Q: What does r2SCAN give for Rh3Ag [#123]?
A: The formation enthalpy is 0.1 eV atom⁻¹.

Task: estimate the r2SCAN result for Ti2HfC2N [I4mm].
Answer: formation enthalpy -1.3 eV atom⁻¹

Task: estimate the PBEsol result for AuInSn [P4/nmm].
Answer: formation enthalpy -0.2 eV atom⁻¹

Task: estimate the r2SCAN result for TaMo5Pt2 [#115].
Answer: formation enthalpy -0.2 eV atom⁻¹

Q: What does MACE-MPA-0 (machine-learned potential) give for rutile-type osmium dioxide?
A: The formation enthalpy is -1.1 eV atom⁻¹.
When OsO2 (P42/mnm) is measured, the formation enthalpy is -295 kJ/mol (tetragonal, 298 K).

Q: What does PET-OMAD-S (machine-learned potential) give for TiSiC2 [P3m1]?
A: The formation enthalpy is -0.1 eV atom⁻¹.

Task: estimate the LDA result for GaB2N2P [#119].
Answer: formation enthalpy -0.5 eV atom⁻¹

Q: What does MACE-MPA-0 (machine-learned potential) give for VAlN2 [#115]?
A: The formation enthalpy is -1.0 eV atom⁻¹.

Task: estimate the SevenNet-l3i5 (machine-learned potential) result for CuAl5 [#123].
Answer: formation enthalpy -0.1 eV atom⁻¹

Q: What does PET-OMAD-S (machine-learned potential) give for ordered In0.5Ga0.5N [#156]?
A: The formation enthalpy is -0.2 eV atom⁻¹.

Q: What does PBE give for Ta2WRu [#123]?
A: The formation enthalpy is -0.3 eV atom⁻¹.

Task: estimate the r2SCAN result for TiAl2Ru3 [#123].
Answer: formation enthalpy -0.8 eV atom⁻¹

Q: What does PBEsol give for NiAgRu2 [#123]?
A: The formation enthalpy is 0.5 eV atom⁻¹.

Q: What does r2SCAN give for TaNi2 [#139]?
A: The formation enthalpy is -0.3 eV atom⁻¹.

Task: estimate the PBE result for HfNbN2 [P-6m2] (remark: doubtful: it includes the strain energy of another functional's geometry).
Answer: formation enthalpy -1.4 eV atom⁻¹

Q: What does LDA give for VRuN [P4/nmm]?
A: The formation enthalpy is -0.8 eV atom⁻¹.

Q: What does WC give for MgZn2SSe2 [#119] (remark: doubtful: it includes the strain energy of another functional's geometry)?
A: The formation enthalpy is -0.9 eV atom⁻¹.

Q: What does PBEsol give for HfTaNb2C4 [#119]?
A: The formation enthalpy is -0.8 eV atom⁻¹.

Q: What does PBEsol give for Y3ScNi4Bi4 [P-43m]?
A: The formation enthalpy is -0.7 eV atom⁻¹.

Q: What does PET-OMAD-S (machine-learned potential) give for Hf2TiN3 [#139]?
A: The formation enthalpy is -1.9 eV atom⁻¹.

Q: What does r²SCAN+rVV10 give for GaAl2AsP2 [#156]?
A: The formation enthalpy is -0.6 eV atom⁻¹.

Q: What does r2SCAN give for NiAs-type palladium antimonide?
A: The formation enthalpy is -0.4 eV atom⁻¹.

Q: What does PBEsol+D3(BJ) give for CsRbO6Br2 [#160] (remark: doubtful: it includes the strain energy of another functional's geometry)?
A: The formation enthalpy is -0.9 eV atom⁻¹.

Task: estimate the LDA result for GaB2As2Sb [I-4m2].
Answer: formation enthalpy 0.1 eV atom⁻¹